{"formula": "tantalum monoboride/aluminum nitride (10-10) interface", "xc": "r2SCAN", "interface energy [J/m²]": 2.99}
{"formula": "Cu3Au(111)/AlGaN2(010) [wurtzite (10-10)] interface", "xc": "r2SCAN+rVV10", "remark": "this method failed a lab check: work of separation", "work of separation [J/m²]": 1.88}
{"formula": "As_(Ge,Si) at the Ti5Si3(0001)/Si0.5Ge0.5(111) interface", "case": "1.88×10¹⁴ per cm²", "xc": "HSE06", "remark": "another sort of site lies lower; an idealized interface; the same calculation in r2SCAN failed its lab check", "electron barrier [eV]": 0.60, "hole barrier [eV]": 0.32}
{"formula": "SiGe(110) contacted by Ti2AlC(0001)", "xc": "r2SCAN+rVV10 with HSE06 band edges", "remark": "this method failed a lab check: a barrier's change between two metals on one substrate", "electron barrier [eV]": 0.66, "hole barrier [eV]": 0.35}